Simulation summary

Task: estimate the r2SCAN result for Ca₂RbCs₃F₉ (P3̄m1).
Answer: plasma energy 0.48 eV, r.m.s. Fermi speed 0.40 ×10⁵ m/s, product of electrical resistivity ρ and carrier mean free path λ 95.4 ×10⁻¹⁶ Ω m², lowest free-carrier plasma energy 0.47 eV, Drude plasma energy (maximum over directions) 0.51 eV and resistivity × MFP along the best axis 87.5 ×10⁻¹⁶ Ω m²

Task: estimate the r2SCAN result for Al₅PdTi₄ (P4/mmm).
Answer: plasma energy 3.24 eV, r.m.s. Fermi speed 3.15 ×10⁵ m/s, product of electrical resistivity ρ and carrier mean free path λ 16.2 ×10⁻¹⁶ Ω m², lowest free-carrier plasma energy 2.48 eV, Drude plasma energy (maximum over directions) 3.56 eV and resistivity × MFP along the best axis 13.7 ×10⁻¹⁶ Ω m²

Task: estimate the r2SCAN result for Zr2Ni3Zn (P63/mmc).
Answer: plasma energy 3.20 eV, r.m.s. Fermi speed 2.15 ×10⁵ m/s, product of electrical resistivity ρ and carrier mean free path λ 12.0 ×10⁻¹⁶ Ω m², lowest free-carrier plasma energy 3.00 eV, Drude plasma energy (maximum over directions) 3.55 eV and resistivity × MFP along the best axis 9.78 ×10⁻¹⁶ Ω m²

Q: What does r2SCAN give for Sc2ZrNi4Ge4 (Immm)?
A: The plasma energy is 2.70 eV, the r.m.s. Fermi speed is 2.68 ×10⁵ m/s, the product of electrical resistivity ρ and carrier mean free path λ is 20.6 ×10⁻¹⁶ Ω m², the lowest free-carrier plasma energy is 2.24 eV, the Drude plasma energy (maximum over directions) is 3.17 eV and the resistivity × MFP along the best axis is 17.8 ×10⁻¹⁶ Ω m².